HSE06 + SOC predicts that electrons in D022 NbAl3 in I4/mmm has a Seebeck coefficient at 900 K and a carrier concentration of 1e+18 cm⁻³ of 15 μV K⁻¹, a Seebeck coefficient at 900 K and a carrier concentration of 1e+19 cm⁻³ of 15 μV K⁻¹, a Seebeck coefficient at 900 K and a carrier concentration of 1e+20 cm⁻³ of 11 μV K⁻¹ and a Seebeck coefficient at 900 K and a carrier concentration of 1e+21 cm⁻³ of -32 μV K⁻¹.

r2SCAN + SOC gives electrons as charge carriers in C4H5ON2I in #2 a Seebeck coefficient at 900 K and a carrier concentration of 1e+18 cm⁻³ of -761 μV K⁻¹, a Seebeck coefficient at 900 K and a carrier concentration of 1e+19 cm⁻³ of -563 μV K⁻¹, a Seebeck coefficient at 900 K and a carrier concentration of 1e+20 cm⁻³ of -364 μV K⁻¹ and a Seebeck coefficient at 900 K and a carrier concentration of 1e+21 cm⁻³ of -166 μV K⁻¹.

r2SCAN + SOC predicts that electrons as charge carriers in CuAuS4 in #13 (remark: The undoped crystal's own electrons and holes change the coefficient by 10 μV/K or more up to 10¹⁸ per cm³ at 300 K, up to 10¹⁹ at 600 K and up to 10²⁰ at 900 K, and the second set's often at heavier doping and lower temperature too. Those values hang on the gap, and on giving electrons and holes the same relaxation time. r2SCAN usually makes a gap too narrow. HSE06 gives these bands a gap of 0.71 eV) has a Seebeck coefficient at 900 K and a carrier concentration of 1e+18 cm⁻³ of -30 μV K⁻¹, a Seebeck coefficient at 900 K and a carrier concentration of 1e+19 cm⁻³ of -56 μV K⁻¹, a Seebeck coefficient at 900 K and a carrier concentration of 1e+20 cm⁻³ of -204 μV K⁻¹ and a Seebeck coefficient at 900 K and a carrier concentration of 1e+21 cm⁻³ of -124 μV K⁻¹.

r2SCAN + SOC gives electrons as charge carriers in Ba4InSbO8 in #65 a Seebeck coefficient at 900 K and a carrier concentration of 1e+18 cm⁻³ of -528 μV K⁻¹, a Seebeck coefficient at 900 K and a carrier concentration of 1e+19 cm⁻³ of -331 μV K⁻¹ and a Seebeck coefficient at 900 K and a carrier concentration of 1e+20 cm⁻³ of -153 μV K⁻¹.

HSE06 + SOC gives valence-band holes in Ag2GeTe3 in #9 a Seebeck coefficient at 900 K and a carrier concentration of 1e+18 cm⁻³ of -47 μV K⁻¹, a Seebeck coefficient at 900 K and a carrier concentration of 1e+19 cm⁻³ of 210 μV K⁻¹, a Seebeck coefficient at 900 K and a carrier concentration of 1e+20 cm⁻³ of 225 μV K⁻¹ and a Seebeck coefficient at 900 K and a carrier concentration of 1e+21 cm⁻³ of 84 μV K⁻¹.

r2SCAN + SOC gives electrons as charge carriers in wolframite InTaO4 in #13 a Seebeck coefficient at 900 K and a carrier concentration of 1e+18 cm⁻³ of -759 μV K⁻¹, a Seebeck coefficient at 900 K and a carrier concentration of 1e+19 cm⁻³ of -561 μV K⁻¹, a Seebeck coefficient at 900 K and a carrier concentration of 1e+20 cm⁻³ of -365 μV K⁻¹ and a Seebeck coefficient at 900 K and a carrier concentration of 1e+21 cm⁻³ of -188 μV K⁻¹.

HSE06 + SOC gives holes in Ba2MgBi2 in Ibam a Seebeck coefficient at 900 K and a carrier concentration of 1e+18 cm⁻³ of 64 μV K⁻¹, a Seebeck coefficient at 900 K and a carrier concentration of 1e+19 cm⁻³ of 316 μV K⁻¹, a Seebeck coefficient at 900 K and a carrier concentration of 1e+20 cm⁻³ of 227 μV K⁻¹ and a Seebeck coefficient at 900 K and a carrier concentration of 1e+21 cm⁻³ of 79 μV K⁻¹.

HSE06 + SOC predicts that valence-band holes in HfS3 in #11 has a Seebeck coefficient at 900 K and a carrier concentration of 1e+18 cm⁻³ of 742 μV K⁻¹, a Seebeck coefficient at 900 K and a carrier concentration of 1e+19 cm⁻³ of 544 μV K⁻¹, a Seebeck coefficient at 900 K and a carrier concentration of 1e+20 cm⁻³ of 347 μV K⁻¹ and a Seebeck coefficient at 900 K and a carrier concentration of 1e+21 cm⁻³ of 163 μV K⁻¹.

r2SCAN + SOC gives holes in NaCaSiO3(OH) in P21 (remark: The holes are so heavy that they may hop rather than move in bands, which the calculation assumes) a Seebeck coefficient at 900 K and a carrier concentration of 1e+18 cm⁻³ of 851 μV K⁻¹, a Seebeck coefficient at 900 K and a carrier concentration of 1e+19 cm⁻³ of 652 μV K⁻¹, a Seebeck coefficient at 900 K and a carrier concentration of 1e+20 cm⁻³ of 454 μV K⁻¹ and a Seebeck coefficient at 900 K and a carrier concentration of 1e+21 cm⁻³ of 255 μV K⁻¹.

HSE06 + SOC predicts that electrons as charge carriers in olivine-type LiMgPO4 has a Seebeck coefficient at 900 K and a carrier concentration of 1e+18 cm⁻³ of -550 μV K⁻¹, a Seebeck coefficient at 900 K and a carrier concentration of 1e+19 cm⁻³ of -353 μV K⁻¹ and a Seebeck coefficient at 900 K and a carrier concentration of 1e+20 cm⁻³ of -169 μV K⁻¹.

HSE06 + SOC predicts that electrons as charge carriers in LiYMo2O8 in #2 (remark: The electrons are so heavy that they may hop rather than move in bands, which the calculation assumes) has a Seebeck coefficient at 900 K and a carrier concentration of 1e+18 cm⁻³ of -840 μV K⁻¹, a Seebeck coefficient at 900 K and a carrier concentration of 1e+19 cm⁻³ of -641 μV K⁻¹, a Seebeck coefficient at 900 K and a carrier concentration of 1e+20 cm⁻³ of -443 μV K⁻¹ and a Seebeck coefficient at 900 K and a carrier concentration of 1e+21 cm⁻³ of -242 μV K⁻¹.

HSE06 + SOC predicts that valence-band holes in Sc2MoO6 in #136 has a Seebeck coefficient at 900 K and a carrier concentration of 1e+18 cm⁻³ of 723 μV K⁻¹, a Seebeck coefficient at 900 K and a carrier concentration of 1e+19 cm⁻³ of 525 μV K⁻¹, a Seebeck coefficient at 900 K and a carrier concentration of 1e+20 cm⁻³ of 328 μV K⁻¹ and a Seebeck coefficient at 900 K and a carrier concentration of 1e+21 cm⁻³ of 145 μV K⁻¹.